1. melt-quenched amorphous Si2N2O, Cd atom occupying a Si site: DFT-HSE06 (remark: this method failed its lab check in oxides; a learned potential made the glass) standard deviation of the (0/-1) charge transition level above the VBM across sites 0.82 eV
2. amorphous HfO2, interstitial Co: DFT-HSE06 (remark: this method failed its lab check; a learned potential made the glass; the carrier often lies away from the defect) standard deviation of the (+4/+3) charge transition level above the VBM across sites 0.71 eV, standard deviation of the (+4/+2) charge transition level above the VBM across sites 0.32 eV